Calculated properties

| crystal | space group | theory | result | expt. |
|---|---|---|---|---|
| rock-salt CsI | - | GGA-PBEsol | isotropic shear modulus μ (Hill approximation) 4.48 GPa; VRH Young's modulus 11.69 GPa; C11 25.00 GPa; C12 2.57 GPa; C44 2.15 GPa; VRH Poisson's ratio 0.306 | CsI (cubic, Pm-3m): shear modulus 7.1 GPa (polycrystal, 293 K), Young's modulus 18 GPa (polycrystal, 293 K), Poisson's ratio 0.27 (293 K, polycrystal average from single-crystal data) |
| monoclinic Ga3Te2Se | C2/m | PET-OMAD-S+D3(BJ) (machine-learned potential) | isotropic shear modulus μ (Hill approximation) 18.09 GPa; VRH Young's modulus 45.25 GPa; VRH Poisson's ratio 0.251 | - |
| orthorhombic ordered NiGe0.5Si0.5 | Pmn21 | PET-OMat-S (machine-learned potential) | isotropic shear modulus μ (Hill approximation) 56.28 GPa; VRH Young's modulus 149.9 GPa | - |
| Zn4Te3Se | P-43m | MACE-MPA-0 (machine-learned potential) | isotropic shear modulus μ (Hill approximation) 21.19 GPa; VRH Young's modulus 55.34 GPa; maximum zone-centre vibrational frequency of the computational cell 175.9 1/cm; energy relative to the composition-weighted average of ZnTe and ZnSe in their F-43m forms 16.59 meV/atom; VRH Poisson's ratio 0.306; longitudinal wave velocity of the polycrystalline aggregate 3.777 km/s | - |